## (001)-oriented monoclinic HfO$_{2}$ after surface hydroxylation (7.6 × 10¹⁴ OH/cm² in bridging sites), F atom (bonded to C; F-C 1.32 Å; one of 2 alike) of intact adsorbed hexafluoroacetylacetone (enol), coverage 0.95 per nm²
r2SCAN ΔSCF on r2SCAN+rVV10 geometries results
remark: its lab check passed, but had no case like this; at best metastable, as a reacted form is lower
binding energy E$_{b}$ of the fluorine 1s level with respect to the vacuum level of the surface without adsorbates (calibrated to one measured line): 693.65 eV